Calculated properties

Ba2AuGa3Al4 [P-4m2], La-on-Ba substitution, 1 in 8
functional: r2SCAN meta-GGA
energy of substitution: -0.67 eV

ZnReF6 [R-3], Ag substituting for Zn, 1 in 4
functional: DD-RSH-CAM
calculated widest gap in the density of states around EF: 4.745 eV
calculated energy separation between the highest filled and lowest empty states: 0.000 eV
total spin moment ms of the cell: 11 μ_B
highest spin moment of any atom: 1.912 μ_B

Ba2Zr6O13 [C2/m], neutral missing O atom (site 1 of 7), 42-atom cell, from the pure elements
functional: SevenNet-0 (machine-learned potential)
remark: doubtful: it relaxed to a cell whose proportions differ from the given one's by over 8%
E_form: 5.69 eV

Ta5W2CN6 [P3m1], Nb-on-Ta substitution (site 3 of 5), 6.67% Nb
functional: r2SCAN meta-GGA
unit-cell edge length a: 2.939 angstrom
c lattice constant: 20.04 angstrom
average bond length at the dopant site (6 nearest neighbors): 2.254 angstrom
per-atom volume change ΔV/V0: 0.056 %

CsRb2Ag3Bi2 [R-3m]
functional: SCAN+rVV10
average volume per atom: 34.6 Å³/atom

TiPdIn [P63/mmc]
functional: PET-OMAD-S (machine-learned potential)
C44: 26.86 GPa
Poisson's ratio νH in the Hill approximation: 0.357
aggregate compressional wave velocity VP: 4.676 km/s
transverse sound velocity vt of the polycrystalline aggregate: 2.207 km/s
Debye temperature (elastic): 288.5 K

Ge6SSeTe4 [P1], neutral missing Ge atom (next to 1 S and 5 Te), 24-atom cell, from the pure elements
functional: r2SCAN meta-GGA
E_form: 0.42 eV

(0 0 1) TaPd2 surface [I4/mmm], 12.5 Å film
functional: DFT-LDA
remark: doubtful: it includes the strain energy of another functional's geometry
surface energy σ: 2.50 J/m^2

Ti2PdN [R-3m], neutral missing N atom, 28-atom cell
functional: DFT (PBEsol)
remark: doubtful: the average over energy may be far from the value at the Fermi level itself, and can even change the other way
density of states N(E) averaged over approximately EF ± 0.4 eV: 0.760 states/eV per atom

brookite TiO2 [Pbca], (010) surface, 9.2 Å film
functional: BLYP
conduction band minimum below the vacuum level: 5.02 eV
experiment: TiO2 (rutile, P42/mnm): electron affinity 4 eV (single crystal, derived from Au barrier height, assuming effective mass 9 m0, Au Schottky barrier)

Y3PdAg2 [P-3m1]
functional: MACE-MPA-0 (machine-learned potential)
E_f: -0.52 eV per atom

YZrN2 [R-3m]
functional: mBEEF
density of states N(E) averaged over approximately EF ± 0.2 eV: 0.236 states/eV per atom
avg. Fermi velocity vF: 8.236 10⁵ m/s

GdVO4 (gadolinium orthovanadate) [I4_1/amd], Pt-on-vanadium substitution, 1 in 6
functional: r2SCAN meta-GGA
total spin moment ms of the cell: 43 μ_B
highest spin moment of any atom: 6.755 μ_B

Cd8Se5Te3 [P3m1], neutral Se interstitial, 48-atom cell
functional: HSE06 hybrid DFT
maximum displacement of a host atom from its unrelaxed position: 1.001 angstrom

LiO2 [Pa-3], (001) surface, 7.2 Å film
functional: HISS
remark: doubtful: it includes the strain energy of another functional's geometry
surface energy σ: -0.82 J/m^2

(1 0 0) BaZn2Al5 surface [Immm], 4.2 Å film
functional: DFT (PBEsol)
surface energy σ: 0.84 J/m^2

Mg2Cd3Se3Te2 [Cm], neutral Te antisite on the Se site (site 3 of 3), 30-atom cell
functional: PBEsol0
calculated widest gap in the density of states around EF: 1.923 eV
calculated energy separation between the highest filled and lowest empty states: 1.923 eV

InSiTe3 [P-31m], Ga-on-Te substitution, 1 in 18
functional: r2SCAN meta-GGA
remark: doubtful: it includes the strain energy of another functional's geometry
energy of substitution: 1.77 eV

Heusler ErCu2In, Ge-on-In substitution, 1 in 8
functional: r2SCAN meta-GGA
density of states N(E) averaged over approximately EF ± 0.4 eV: 0.990 states/eV per atom
near-EF spin polarization: -69.56 %
total spin moment ms of the cell: 23.74 μ_B
highest spin moment of any atom: 2.942 μ_B

(11-20) Hf3TiBi2P2 surface [P3m1], 5.6 Å film
functional: DFT (PBEsol)
work function: 4.22 eV

Fe4IrAl5, (110) surface slab, about 8 Å thick, with In for the outermost Al
functional: HSE12
density of states N(E) averaged over approximately EF ± 0.2 eV: 0.183 states/eV per atom
near-EF spin polarization: 36.08 %
highest spin moment of any atom: 3.081 μ_B

MnPt3Cu [Cmcm]
functional: r2SCAN+rVV10
remark: not the ground state
net spin moment: 0.90 μB/atom

(0 1 0) alpha-lead(IV) oxide surface, 5.9 Å film
functional: DFT-LDA
calculated smallest direct gap: 0.469 eV

La2CSe [R-3m]
functional: DFT (PBEsol)
G_Hill: 45.54 GPa
Young's modulus E in the Hill approximation: 115.8 GPa
C11: 137.9 GPa
C12: 55.57 GPa
C13: 57.36 GPa
C33: 143.3 GPa

Sc5As4S [Immm]
functional: DFT (PBEsol)
density of states N(E) averaged over approximately EF ± 0.4 eV: 0.226 states/eV per atom

Cu2SeS [P2_1]
functional: HSE06 hybrid DFT
calculated electronic band gap: 0.00 eV

ZrMnPt2 [P4/mmm], neutral missing Pt atom, 32-atom cell, from the pure elements
functional: SOGGA
remark: doubtful: it includes the strain energy of another functional's geometry
E_form: 3.25 eV

(0 0 1) Pd2Ag5 surface [C2/c], 3.7 Å film
functional: DFT (PBEsol)
surface energy σ: 1.48 J/m^2

SrTiO3 (strontium titanium oxide) [P2_1/m], (0 1 0)-oriented surface, 7.7 Å film
functional: HSE12s
calculated electronic band gap: 5.34 eV
experiment: bulk SrTiO3 (Pm-3m): band gap 3.2 eV (bulk)

(1 1 0) SrMg2Y surface [P4/mmm], 5.6 Å film
functional: optB88-vdW
density of states N(E) averaged over approximately EF ± 0.2 eV: 1.017 states/eV per atom

CrPS3Te [C2/m], atomically thin sheet, 2 layers
functional: HSE06 hybrid DFT
highest spin moment of any atom: 2.997 μ_B

Zr3ON [R3c]
functional: r2SCAN meta-GGA
density of states N(E) averaged over approximately EF ± 0.4 eV: 0.412 states/eV per atom
mixing energy relative to Zr3O2 and Zr3N2 in the R-3c structure: -11.47 meV atom⁻¹